Formula & Space group & System & Theory & Remark & Result \\
\hline
InGaZnO4 (indium gallium zinc oxide) & P2/m, no. 10 & vacancy–hydrogen defect pair (V_In–H_i), with its cations ordered, on the In site with 6 O neighbours at a mean 2.19 Å, net spin 1 μB at charge +1 and 0 μB at charge 0 & HSE06 hybrid DFT & one charge is never the lowest (negative U); such values missed their lab check & structural relaxation energy of the q = +1 state from the atomic positions of the q = 0 state 1.42 eV; Huang-Rhys parameter for charge state +1, from the relaxed geometry of charge state 0 43; effective phonon frequency ħΩ for charge state +1 in the +1/0 configuration coordinate diagram 29 meV; structural relaxation energy of the q = 0 state from the atomic positions of the q = +1 state 1.54 eV; Huang-Rhys parameter for charge state 0, from the relaxed geometry of charge state +1 45; effective phonon frequency ħΩ for charge state 0 in the +1/0 configuration coordinate diagram 31 meV \\
monoclinic hafnium dioxide & P21/c, no. 14 & fluorine–titanium defect pair (F_O–Ti_Hf), on the O site with 3 Hf neighbours at a mean 2.08 Å, net spin 0 μB at charge +1 and 1 μB at charge 0, in a metastable form at charge 0 & r2SCAN meta-GGA & such values missed their lab check & structural relaxation energy of the q = +1 state from the atomic positions of the q = 0 state 0.96 eV; Huang-Rhys parameter for charge state +1, from the relaxed geometry of charge state 0 18; effective phonon frequency ħΩ for charge state +1 in the +1/0 configuration coordinate diagram 46 meV; structural relaxation energy of the q = 0 state from the atomic positions of the q = +1 state 0.97 eV; Huang-Rhys parameter for charge state 0, from the relaxed geometry of charge state +1 19; effective phonon frequency ħΩ for charge state 0 in the +1/0 configuration coordinate diagram 44 meV \\
2H-aluminium nitride & - & lithium substituting for aluminum (Li_Al), net spin 1 μB at charge -1 and 0 μB at charge -2 & HISS & such values missed their lab check & structural relaxation energy of the q = -1 state from the atomic positions of the q = -2 state 0.94 eV; Huang-Rhys parameter for charge state -1, from the relaxed geometry of charge state -2 14; effective phonon frequency ħΩ for charge state -1 in the -1/-2 configuration coordinate diagram 63 meV; structural relaxation energy of the q = -2 state from the atomic positions of the q = -1 state 1.03 eV; Huang-Rhys parameter for charge state -2, from the relaxed geometry of charge state -1 13; effective phonon frequency ħΩ for charge state -2 in the -1/-2 configuration coordinate diagram 70 meV \\
alpha-aluminium oxide & - & nitrogen substituting for oxygen (N_O), net spin 0 μB at charge +3 and 1 μB at charge +2 & r2SCAN meta-GGA & it has rearranged away from the named sites; one charge would lose its carrier to a band; from an extrapolated curve; such values missed their lab check & structural relaxation energy of the q = +3 state from the atomic positions of the q = +2 state 1.63 eV; Huang-Rhys parameter for charge state +3, from the relaxed geometry of charge state +2 20 \\
β-trisilicon tetranitride & P63/m, no. 176 & tantalum interstitial defect (Ta_i), net spin 1 μB at charge 0 and 0 μB at charge -1, in a metastable form at charge -1 & r2SCAN meta-GGA & one charge is never the lowest (negative U); such values missed their lab check & structural relaxation energy of the q = 0 state from the atomic positions of the q = -1 state 0.47 eV; Huang-Rhys parameter for charge state 0, from the relaxed geometry of charge state -1 5.8; effective phonon frequency ħΩ for charge state 0 in the 0/-1 configuration coordinate diagram 63 meV; structural relaxation energy of the q = -1 state from the atomic positions of the q = 0 state 0.44 eV; Huang-Rhys parameter for charge state -1, from the relaxed geometry of charge state 0 5.5; effective phonon frequency ħΩ for charge state -1 in the 0/-1 configuration coordinate diagram 59 meV \\
sinoite (disilicon dinitride oxide) & - & oxygen-on-nitrogen antisite defect (O_N), net spin 0 μB at charge -1 and 1 μB at charge -2, in a metastable form at charge -1 & DD-r2SCAN & one charge is never the lowest (negative U); such values missed their lab check & structural relaxation energy of the q = -1 state from the atomic positions of the q = -2 state 1.94 eV; Huang-Rhys parameter for charge state -1, from the relaxed geometry of charge state -2 57; effective phonon frequency ħΩ for charge state -1 in the -1/-2 configuration coordinate diagram 31 meV; effective phonon frequency ħΩ for charge state -2 in the -1/-2 configuration coordinate diagram 33 meV; free-to-bound emission linewidth at 0 K (hole capture in charge state -2) 0.55 eV \\
hexagonal lanthanum(III) oxide & - & chromium substituting for lanthanum (Cr_La), net spin 5 μB at charge -2 and 4 μB at charge -3 & HISS & one charge is never the lowest (negative U); the spin is unsure; it has rearranged away from the named sites; from an extrapolated curve; such values missed their lab check & structural relaxation energy of the q = -3 state from the atomic positions of the q = -2 state 1.00 eV; Huang-Rhys parameter for charge state -3, from the relaxed geometry of charge state -2 51 \\
rutile (titania) & - & ruthenium substituting for titanium (Ru_Ti), net spin 2 μB at charge 0 and 1 μB at charge -1 & HISS & depends on the cell's size; such values missed their lab check & structural relaxation energy of the q = 0 state from the atomic positions of the q = -1 state 0.82 eV; Huang-Rhys parameter for charge state 0, from the relaxed geometry of charge state -1 11; effective phonon frequency ħΩ for charge state 0 in the 0/-1 configuration coordinate diagram 65 meV; structural relaxation energy of the q = -1 state from the atomic positions of the q = 0 state 0.81 eV; Huang-Rhys parameter for charge state -1, from the relaxed geometry of charge state 0 11; effective phonon frequency ħΩ for charge state -1 in the 0/-1 configuration coordinate diagram 64 meV \\
zinc blende SiGe & F-43m, no. 216 & phosphorus–vacancy defect pair (P_Ge–V_Ge), an ordered alloy, net spin 0 μB at charge +1 and 1 μB at charge 0, in a metastable form at charge 0 & HISS & the same atoms are lower as another defect; such values missed their lab check & structural relaxation energy of the q = +1 state from the atomic positions of the q = 0 state 0.16 eV; Huang-Rhys parameter for charge state +1, from the relaxed geometry of charge state 0 17; effective phonon frequency ħΩ for charge state +1 in the +1/0 configuration coordinate diagram 10 meV; structural relaxation energy of the q = 0 state from the atomic positions of the q = +1 state 0.24 eV; Huang-Rhys parameter for charge state 0, from the relaxed geometry of charge state +1 20; effective phonon frequency ħΩ for charge state 0 in the +1/0 configuration coordinate diagram 12 meV \\
diamond cubic elemental silicon & - & antimony–silicon defect pair (Sb_Si–Si_i), net spin 1 μB at charge +2 and 0 μB at charge +1 & r2SCAN meta-GGA & it has rearranged away from the named sites; the pair isn't bound at some charges; such values missed their lab check & structural relaxation energy of the q = +2 state from the atomic positions of the q = +1 state 0.18 eV; Huang-Rhys parameter for charge state +2, from the relaxed geometry of charge state +1 9.1; effective phonon frequency ħΩ for charge state +2 in the +2/+1 configuration coordinate diagram 19 meV; structural relaxation energy of the q = +1 state from the atomic positions of the q = +2 state 0.15 eV; Huang-Rhys parameter for charge state +1, from the relaxed geometry of charge state +2 8.4; effective phonon frequency ħΩ for charge state +1 in the +2/+1 configuration coordinate diagram 18 meV \\
3C-carborundum & - & gold substituting for silicon (Au_Si), net spin 2 μB at charge +1 and 3 μB at charge 0 & DD-r2SCAN & such values missed their lab check & structural relaxation energy of the q = +1 state from the atomic positions of the q = 0 state 0.22 eV; Huang-Rhys parameter for charge state +1, from the relaxed geometry of charge state 0 2.9; effective phonon frequency ħΩ for charge state +1 in the +1/0 configuration coordinate diagram 60 meV; structural relaxation energy of the q = 0 state from the atomic positions of the q = +1 state 0.23 eV; Huang-Rhys parameter for charge state 0, from the relaxed geometry of charge state +1 3.0; effective phonon frequency ħΩ for charge state 0 in the +1/0 configuration coordinate diagram 64 meV \\
diamond-cubic germanium & - & sulfur–tin defect pair (S_Ge–Sn_Ge), net spin 0 μB at charge +2 and 1 μB at charge +1 & HSE06 hybrid DFT & such values missed their lab check & structural relaxation energy of the q = +2 state from the atomic positions of the q = +1 state 0.04 eV; Huang-Rhys parameter for charge state +2, from the relaxed geometry of charge state +1 2.4; effective phonon frequency ħΩ for charge state +2 in the +2/+1 configuration coordinate diagram 15 meV; structural relaxation energy of the q = +1 state from the atomic positions of the q = +2 state 0.03 eV; Huang-Rhys parameter for charge state +1, from the relaxed geometry of charge state +2 2.2; effective phonon frequency ħΩ for charge state +1 in the +2/+1 configuration coordinate diagram 14 meV \\
HfZrO4 (hafnium zirconate) & Pc, no. 7 & fluorine–hydrogen defect pair (F_O–H_i), on the O site with 1 Hf + 2 Zr neighbours at a mean 2.11 Å, net spin 0 μB at charge +2 and 1 μB at charge +1 & DD-r2SCAN & one charge is never the lowest (negative U); the pair isn't bound at some charges; from an extrapolated curve; such values missed their lab check & structural relaxation energy of the q = +1 state from the atomic positions of the q = +2 state 0.90 eV; Huang-Rhys parameter for charge state +1, from the relaxed geometry of charge state +2 20 \\
cubic gallium(III) arsenide & - & molybdenum interstitial defect (Mo_i), net spin 1 μB at charge +1 and 0 μB at charge 0 & HISS & such values missed their lab check & structural relaxation energy of the q = +1 state from the atomic positions of the q = 0 state 0.18 eV; Huang-Rhys parameter for charge state +1, from the relaxed geometry of charge state 0 12; effective phonon frequency ħΩ for charge state +1 in the +1/0 configuration coordinate diagram 15 meV; structural relaxation energy of the q = 0 state from the atomic positions of the q = +1 state 0.17 eV; Huang-Rhys parameter for charge state 0, from the relaxed geometry of charge state +1 10; effective phonon frequency ħΩ for charge state 0 in the +1/0 configuration coordinate diagram 16 meV \\
rock salt magnesia & - & osmium substituting for magnesium (Os_Mg), net spin 3 μB at charge +3 and 2 μB at charge +2 & HSE06 hybrid DFT & such values missed their lab check & structural relaxation energy of the q = +3 state from the atomic positions of the q = +2 state 1.12 eV; Huang-Rhys parameter for charge state +3, from the relaxed geometry of charge state +2 14; effective phonon frequency ħΩ for charge state +3 in the +3/+2 configuration coordinate diagram 76 meV; structural relaxation energy of the q = +2 state from the atomic positions of the q = +3 state 1.13 eV; Huang-Rhys parameter for charge state +2, from the relaxed geometry of charge state +3 14; effective phonon frequency ħΩ for charge state +2 in the +3/+2 configuration coordinate diagram 74 meV \\
α-quartz silicon dioxide & P3221, no. 154 & carbon–hydrogen defect pair (C_Si–H_i), net spin 0 μB at charge +1 and 1 μB at charge 0, in a metastable form at charge 0 & HISS & one charge is never the lowest (negative U); such values missed their lab check & structural relaxation energy of the q = +1 state from the atomic positions of the q = 0 state 2.92 eV; structural relaxation energy of the q = 0 state from the atomic positions of the q = +1 state 2.11 eV \\
bixbyite indium sesquioxide & Ia-3, no. 206 & titanium–vacancy defect pair (Ti_In–V_In), on the In site with 6 O neighbours at a mean 2.18 Å and the In site with 6 O neighbours at a mean 2.19 Å, net spin 2 μB at charge +2 and 1 μB at charge +1 & DD-r2SCAN & the same atoms are lower as another defect; such values missed their lab check & structural relaxation energy of the q = +2 state from the atomic positions of the q = +1 state 1.04 eV; Huang-Rhys parameter for charge state +2, from the relaxed geometry of charge state +1 33; effective phonon frequency ħΩ for charge state +2 in the +2/+1 configuration coordinate diagram 28 meV; structural relaxation energy of the q = +1 state from the atomic positions of the q = +2 state 1.17 eV; Huang-Rhys parameter for charge state +1, from the relaxed geometry of charge state +2 33; effective phonon frequency ħΩ for charge state +1 in the +2/+1 configuration coordinate diagram 31 meV \\
monoclinic zirconium oxide & P21/c, no. 14 & carbon interstitial defect (C_i), net spin 0 μB at charge +4 and 1 μB at charge +3, in a metastable form at charge +4 & HSE06 hybrid DFT & one charge is never the lowest (negative U); such values missed their lab check & structural relaxation energy of the q = +4 state from the atomic positions of the q = +3 state 2.22 eV; Huang-Rhys parameter for charge state +4, from the relaxed geometry of charge state +3 44; effective phonon frequency ħΩ for charge state +4 in the +4/+3 configuration coordinate diagram 47 meV; structural relaxation energy of the q = +3 state from the atomic positions of the q = +4 state 1.78 eV; Huang-Rhys parameter for charge state +3, from the relaxed geometry of charge state +4 31; effective phonon frequency ħΩ for charge state +3 in the +4/+3 configuration coordinate diagram 55 meV \\
C (carbon) & Fd-3m, no. 227 & germanium–magnesium defect pair (Ge_C–Mg_C), net spin 1 μB at charge +1 and 0 μB at charge 0 & HSE06 hybrid DFT & it has rearranged away from the named sites; such values missed their lab check & structural relaxation energy of the q = +1 state from the atomic positions of the q = 0 state 0.12 eV; Huang-Rhys parameter for charge state +1, from the relaxed geometry of charge state 0 2.5; effective phonon frequency ħΩ for charge state +1 in the +1/0 configuration coordinate diagram 50 meV; structural relaxation energy of the q = 0 state from the atomic positions of the q = +1 state 0.20 eV; Huang-Rhys parameter for charge state 0, from the relaxed geometry of charge state +1 3.1; effective phonon frequency ħΩ for charge state 0 in the +1/0 configuration coordinate diagram 64 meV \\
beta-Ga2O3 & C2/m & F on O's site next to a vacancy of Ga, on the Ga site with 4 O neighbours at a mean 1.84 Å and the O site with 3 Ga neighbours at a mean 1.91 Å, net spin 1 μB at charge -1 and 0 μB at charge -2, in a metastable form at charge -1 & r2SCAN meta-GGA & from an extrapolated curve; such values missed their lab check & structural relaxation energy of the q = -1 state from the atomic positions of the q = -2 state 0.60 eV; Huang-Rhys parameter for charge state -1, from the relaxed geometry of charge state -2 14 \\
wurtzite zinc(II) oxide & - & copper–hydrogen defect pair (Cu_Zn–H_i), net spin 1 μB at charge +1 and 0 μB at charge 0 & HSE06 hybrid DFT & such values missed their lab check & structural relaxation energy of the q = +1 state from the atomic positions of the q = 0 state 0.99 eV; Huang-Rhys parameter for charge state +1, from the relaxed geometry of charge state 0 25; effective phonon frequency ħΩ for charge state +1 in the +1/0 configuration coordinate diagram 36 meV; structural relaxation energy of the q = 0 state from the atomic positions of the q = +1 state 0.86 eV; Huang-Rhys parameter for charge state 0, from the relaxed geometry of charge state +1 29; effective phonon frequency ħΩ for charge state 0 in the +1/0 configuration coordinate diagram 25 meV \\
cubic boron monoarsenide & F-43m, no. 216 & carbon interstitial defect (C_i) & r2SCAN with HSE06 band edges & a lower state may be missing; unreliable, as a larger cell changes the relaxation energy greatly & relaxation energy for electron capture in charge state +1 0.73 eV \\
zinc blende gallium(III) phosphide & F-43m, no. 216 & chlorine substituting for phosphorus (Cl_P), net spin 1 μB at charge +1 and 0 μB at charge 0 & r2SCAN meta-GGA & one charge is never the lowest (negative U); such values missed their lab check & structural relaxation energy of the q = 0 state from the atomic positions of the q = +1 state 0.41 eV \\
α-quartz germanium oxide & - & sulfur substituting for oxygen (S_O), net spin 1 μB at charge +1 and 0 μB at charge 0 & r2SCAN meta-GGA & the same atoms are lower as another defect; such values missed their lab check & structural relaxation energy of the q = +1 state from the atomic positions of the q = 0 state 0.78 eV; Huang-Rhys parameter for charge state +1, from the relaxed geometry of charge state 0 21; effective phonon frequency ħΩ for charge state +1 in the +1/0 configuration coordinate diagram 28 meV; structural relaxation energy of the q = 0 state from the atomic positions of the q = +1 state 0.91 eV; Huang-Rhys parameter for charge state 0, from the relaxed geometry of charge state +1 23; effective phonon frequency ħΩ for charge state 0 in the +1/0 configuration coordinate diagram 32 meV \\